[PBEsol] hexagonal VHfN₂ (space group P6̄m2, hexagonal) (remark: doubtful): average vF = 3.459 10⁵ m/s
[PBE] orthorhombic Cd₃Pt₃Ge₂ (space group Pmm2, orthorhombic) (remark: doubtful): density of states N(E) averaged over approximately EF ± 0.2 eV = 0.306 states/eV per atom